compound  symmetry  case  theory  remark  result
low quartz (SiO₂)  -  zirconium substituting for silicon complexed with zirconium substituting for silicon, charge +1, spin 1/2, about C1 symmetry, nucleus: Si with 4 O at 1.59 to 1.63 Å, 3.5 Å from the atom with the most spin  r2SCAN on HSE06 geometries  -  net unpaired spin inside the atomic Voronoi polyhedron 0.000 electrons
4H-SiC  P63mc  Sc on Si's site next to interstitial C, on the quasi-cubic site of Si, net spin 1 μB at charge 0 and 0 μB at charge -1, in a metastable form at charge -1  HSE06 + one-dimensional multiphonon theory  from an extrapolated curve; other routes probably dominate; such values missed their lab check badly, and real capture can be far faster  direct nonradiative multiphonon hole capture cross section at T = 300 K, initial charge state -1 2.2e-20 cm²; direct nonradiative multiphonon hole capture cross section at T = 150 K, initial charge state -1 1.8e-20 cm²; direct nonradiative multiphonon hole capture cross section at T = 450 K, initial charge state -1 5.4e-20 cm²; direct multiphonon hole capture coefficient at 300 K for the defect in charge state -1 2e-13 cm³/s; E_a of the hole-capture cross-section σ_p(T) around 300 K (initial charge state q = -1) 0.04 eV
SnO₂:I (P42/mnm, 3.12% of the O sublattice, [I] = 1.7×10²¹ cm⁻³)  -  periodic array of neutral dopants, undoped r2SCAN lattice, site symmetry m, no SOC  LAK on r2SCAN geometries  not checked against measurements  theoretical bandgap of the undoped material 2.191 eV
the aqueous cleavage of the Si-O bond of SiH2(GeH3)-OH (a cluster model of SiGe) by H3PO4  -  3 further explicit waters, etchant at 1 mol/L, direct path with no adduct  LC-ωPBE-D3(BJ)/SMD//B3LYP-D4  this method missed its lab check; the change with temperature is unreliable  log10 of the pseudo-first-order Eyring rate constant per bond in s⁻¹ at 80 °C and 1 mol/L etchant 1.8; log10 of the pseudo-first-order Eyring rate constant per bond in s⁻¹ at 160 °C and 1 mol/L etchant 2.0
clean TiN(100) surface  -  surface Ti atom (bonded to H and 5 N; level with the adsorbate-free surface's top heavy atom) beside the adsorbed product of the step NH3 → NH2* + H* (NH3 dissociates at a bond to H), at a coverage of 0.86/nm²  r2SCAN on r2SCAN+rVV10 geometries  the program warned about the relaxation's electronic state; the product may have lower forms  ground-state Bader charge of Ti 1.88 e; Bader charge of Ti with the core hole (hole charge included) 1.50 e
interstitial Sr in amorphous Si₂N₂O  -  charge +1 e, most stable site in each amorphous cell, cell-averaged  r2SCAN meta-GGA  a learned potential made the glass; charge or spin leaves the guest in some cells; the guest binds to a flaw of the glass in some cells  Bader charge on the Sr atom 1.65 e; net spin moment 1 μ_B
(0001) face of beta-Si₃N₄ bearing 6.0 OH and 6.0 NH species per square nanometre  -  Al atom (bonded to 2 C and Cl, and to O of the surface) of intact adsorbed AlMe2Cl, at a coverage of 0.67/nm²  r2SCAN on r2SCAN+rVV10 geometries  the surface is metastable, as it has a lower form; a bond of the surface opens  ground-state Bader charge of Al 2.34 e; Bader charge of Al with the core hole (hole charge included) 2.50 e; adsorbate's uptake of Bader electrons in response to core ionisation (overstates the charge transfer) 0.15
alpha-Al₂O₃  -  fluorine substituting for oxygen complexed with zinc substituting for aluminum, charge -2, atom: Zn with 3 O at 1.98 to 2.53 Å and 1 F at 2.17 Å, part of the defect  r2SCAN meta-GGA  -  ground-state Bader charge of Zn 0.22 e
sinoite (Si₂N₂O)  -  antisite nitrogen on the oxygen sublattice complexed with antisite nitrogen on the oxygen sublattice, charge +1, spin 1/2, about Cs symmetry, nucleus: N with 1 N at 1.37 Å and 2 Si at 1.84 Å, part of the defect and with the most spin  PBEsol on HSE06 geometries  -  a_iso(¹⁴N) 12.3 MHz; axial part b of the ¹⁴N hyperfine interaction (A∥ = a_iso + 2b) 24.1 MHz; ¹⁴N quadrupole coupling constant e²qQ/h 3.58 MHz; net unpaired spin inside the atomic Voronoi polyhedron 0.463 electrons
ZnO  -  silver substituting for zinc complexed with a vacant oxygen site, charge +2, spin 1/2, about Cs symmetry, nucleus: Zn with 4 O at 1.96 to 2.01 Å, 3.28 Å from the atom with the most spin, mean of 2 alike  PBEsol on HSE06 geometries  -  eQV_zz/h (⁶⁷Zn) 5.94 MHz; net unpaired spin inside the atomic Voronoi polyhedron 0.006 electrons
monoclinic HfO₂  P2₁/c  tungsten at an interstitial site, spin state with total moment 1 μB for defect charge +5 and 0 μB for defect charge +4  HISS  the spin is unsure; an unsure charge correction; the host also self-traps holes; such values missed their lab check  vertical luminescence energy for valence-band hole capture, initial defect charge +4 1.45 eV; vertical photoionisation energy for hole release from charge state +5 3.26 eV
Nb₄N₃  I4/mmm  solute Os atoms, rich limits from the elemental reference phases or the onset of spontaneous vacancy formation, neglecting secondary compound phases  optB86b-vdW on r2SCAN geometries  not checked against measurements  equilibrium interstitial diffusion activation energy Q in the Nb-rich limit, measured from its lowest-energy site 6.09 eV; equilibrium interstitial diffusion activation energy Q in the N-rich limit, measured from its lowest-energy site 8.11 eV